{"compound": "FrHPo", "space_group": "Amm2", "method": "r2SCAN meta-GGA", "cell length a [angstrom]": 6.614, "b [angstrom]": 6.416, "unit-cell edge length c [angstrom]": 11.18}
{"compound": "cubic In₂O₃", "system": "point defect Ca_In (site 1 of 2), substitution level 1/16", "method": "r2SCAN meta-GGA", "cell length a [angstrom]": 10.19, "mean distance between the dopant and its 6 nearest neighbours [angstrom]": 2.323, "ΔV_atom/V_atom [%]": 0.946}
{"compound": "Cs₂GaLi₃O₄", "space_group": "Ibam", "method": "r2SCAN meta-GGA", "cell length a [angstrom]": 5.021, "b [angstrom]": 9.987, "unit-cell edge length c [angstrom]": 11.86}
{"compound": "CaGe₃Rh₆Sb", "space_group": "P6̄m2", "method": "r2SCAN meta-GGA", "cell length a [angstrom]": 7.313, "unit-cell edge length c [angstrom]": 3.834}
{"compound": "fergusonite NbO₄Y", "space_group": "C2/c", "system": "point defect Re_Y, substitution level 1/8", "method": "HSE06 hybrid DFT", "cell length a [angstrom]": 6.956, "b [angstrom]": 11.03, "unit-cell edge length c [angstrom]": 5.063, "mean distance between the dopant and its 8 nearest neighbours [angstrom]": 2.327, "ΔV_atom/V_atom [%]": -0.402}
{"compound": "Nb₃S₄", "space_group": "P6₃/m", "system": "point defect Cu_Nb, substitution level 1/12", "method": "r2SCAN meta-GGA", "cell length a [angstrom]": 9.617, "unit-cell edge length c [angstrom]": 3.426, "mean distance between the dopant and its 8 nearest neighbours [angstrom]": 2.656, "ΔV_atom/V_atom [%]": 1.068}
{"compound": "Fe₇Mn", "space_group": "I4/mmm", "system": "point defect Cd_Mn, substitution level 1/4", "method": "r2SCAN meta-GGA", "cell length a [angstrom]": 4.066, "unit-cell edge length c [angstrom]": 11.60, "mean distance between the dopant and its 8 nearest neighbours [angstrom]": 2.602, "ΔV_atom/V_atom [%]": 4.041}
{"compound": "rutile-type IrO₂", "system": "point defect Lu_Ir, substitution level 1/8", "method": "DFT (PBEsol)", "cell length a [angstrom]": 4.536, "unit-cell edge length c [angstrom]": 3.177, "mean distance between the dopant and its 6 nearest neighbours [angstrom]": 2.111, "ΔV_atom/V_atom [%]": 3.638}
{"compound": "Ag₃AsO₄", "space_group": "P4̄3n", "system": "point defect Sc_As, substitution level 1/4", "method": "r2SCAN meta-GGA", "cell length a [angstrom]": 6.114, "mean distance between the dopant and its 4 nearest neighbours [angstrom]": 1.986, "ΔV_atom/V_atom [%]": -1.248}
{"compound": "AlTa₃", "space_group": "Pm3̄n", "system": "point defect Nb_Ta, substitution level 1/24", "method": "r2SCAN meta-GGA", "cell length a [angstrom]": 5.179, "mean distance between the dopant and its 14 nearest neighbours [angstrom]": 3.017, "ΔV_atom/V_atom [%]": 0.025}
{"compound": "zinc-blende GaP", "space_group": "F-43m", "system": "Se substituting for Ga, 1 in 16", "method": "r2SCAN meta-GGA", "cell length a [angstrom]": 5.484, "mean distance between the dopant and its 4 nearest neighbours [angstrom]": 2.603, "ΔV_atom/V_atom [%]": 1.835}
{"compound": "AuPd₂Pt₉", "space_group": "P4/mmm", "method": "r2SCAN meta-GGA", "cell length a [angstrom]": 3.952, "unit-cell edge length c [angstrom]": 11.81}